compound; case; functional; remark; 0 K thermochemical threshold energy [eV]
reaction IrH(CO)(g) + e⁻ → Ir(CO)⁻(g) + H(g); -; ωB97M-V//ωB97X-D3(BJ); "not checked against measurements; unsure, as CCSD(T) disagrees"; 1.74
gas-phase ion-pair formation e⁻ + SH(NMe2) → SH⁻ + NMe2⁺ + e⁻; -; PBE0-D3(BJ)//ωB97X-D3(BJ); "not checked against measurements; a ground state's spin is unsure; the ion is taken intact, though it has a lower isomer"; 8.93
gas-phase ion-pair dissociation e⁻ + GaH₂(NH₂) → GaH(NH₂)⁺ + H⁻ + e⁻; -; PBE0-D3(BJ)//ωB97X-D3(BJ); not checked against measurements; 9.57
gas-phase ion-pair formation e⁻ + Mo(NtBu)2H → Mo(NtBu)2⁺ + H⁻ + e⁻; -; PBE0-D3(BJ)//ωB97X-D3(BJ); not checked against measurements; 8.58
gas-phase ion-pair formation e⁻ + EtNH2 → NHEt⁺ (rearranged) + H⁻ + e⁻; parent molecule: ethylamine; PBE0-D3(BJ)//ωB97X-D3(BJ); not checked against measurements; 8.85
the gas-phase dissociative ionization e⁻ + ZrBr2 → ZrBr⁺ + Br + 2 e⁻; -; r2SCAN-D4//ωB97X-D3(BJ); not checked against measurements; 11.26
gas-phase dissociative electron attachment e⁻ + TiCl(NMe2) → TiCl + NMe2⁻; -; B2GP-PLYP-D3(BJ)//ωB97X-D3(BJ); not checked against measurements; 3.17
gas-phase ion-pair formation e⁻ + RuCpMe(CO) → RuCp(CO)⁺ + CH3⁻ + e⁻; -; B2GP-PLYP-D3(BJ)//ωB97X-D3(BJ); not checked against measurements; 9.01
reaction IrOBr(g) + e⁻ → IrO⁻(g) + Br(g); -; PBE0-D3(BJ)//ωB97X-D3(BJ); not checked against measurements; 1.46
the gas-phase ion-pair formation e⁻ + Mo(OMe) → Mo⁺ + OCH3⁻ + e⁻; -; B2GP-PLYP-D3(BJ)//ωB97X-D3(BJ); not checked against measurements; 8.61
the gas-phase ion-pair formation e⁻ + IrCl2(OH) → IrCl2⁺ + OH⁻ + e⁻; -; r2SCAN-D4//ωB97X-D3(BJ); "not checked against measurements; a ground state's spin is unsure"; 10.79
gas-phase dissociative ionization e⁻ + MoCpCl(CO)3 → MoCp(CO)3⁺ + Cl + 2 e⁻; -; ωB97M-V//ωB97X-D3(BJ); not checked against measurements; 10.32
the gas-phase dissociative ionization e⁻ + GeH(OH) → Ge(OH)⁺ + H + 2 e⁻; -; ωB97M-V//ωB97X-D3(BJ); not checked against measurements; 9.62
gas-phase dissociative ionization e⁻ + SiMe2Ph → SiMePh + CH3⁺ + 2 e⁻; -; r2SCAN-D4//ωB97X-D3(BJ); not checked against measurements; 12.92
reaction CuCl(OH)(g) + e⁻ → CuCl(g) + OH⁺(g) + 2e⁻; -; PBE0-D3(BJ)//ωB97X-D3(BJ); "not checked against measurements; the double hybrid and the other functionals disagree"; 15.55
the gas-phase dissociative electron attachment e⁻ + SnF2(NH2) → SnF2⁻ + NH2; -; PBE0-D3(BJ)//ωB97X-D3(BJ); not checked against measurements; -0.04
the gas-phase ion-pair formation e⁻ + RuI2(CO)2 → RuI(CO)2⁺ + I⁻ + e⁻; -; r2SCAN-D4//ωB97X-D3(BJ); not checked against measurements; 7.63
the gas-phase dissociative ionization e⁻ + Mo(CO)3(PH3) → Mo(CO)3⁺ + PH3 + 2 e⁻; -; PBE0-D3(BJ)//ωB97X-D3(BJ); not checked against measurements; 9.41
gas-phase dissociative ionization e⁻ + RhCp2 → RhCp + Cp⁺ + 2 e⁻; -; r2SCAN-D4//ωB97X-D3(BJ); not checked against measurements; 12.04
the gas-phase dissociative ionization e⁻ + BH3(py) → BH2(py) + H⁺ + 2 e⁻; py: pyridine; B2GP-PLYP-D3(BJ)//ωB97X-D3(BJ); not checked against measurements; 16.62
reaction RuF₂(CO)₂(g) + e⁻ → RuF₂(CO)⁻(g) + CO⁺(g) + e⁻; -; ωB97M-V//ωB97X-D3(BJ); "not checked against measurements; a ground state's spin is unsure"; 12.61
the gas-phase dissociative electron attachment e⁻ + AuI → Au + I⁻; -; CCSD(T)//ωB97X-D3(BJ); not checked against measurements; -0.63
electron-impact ion-pair formation from gas-phase NiPr yielding rearranged CH₃CHN⁺ and the CH₃⁻ anion; parent molecule: isopropylnitrene; ωB97M-V//ωB97X-D3(BJ); not checked against measurements; 7.22
gas-phase EI fragmentation InH(NH₂) + e⁻ → [In(NH₂)]⁺ + H + 2e⁻; -; CCSD(T)//ωB97X-D3(BJ); not checked against measurements; 8.94